the study of adsorption in HSE06+D4 (starting from r2SCAN's structures) predicts that the (010) surface of orthorhombic Sr2Bi3O6 (Amm2, #38) (slab: large) has a hydrogen adsorption energy E_ads at the HSE06-D4 level of -0.67 eV.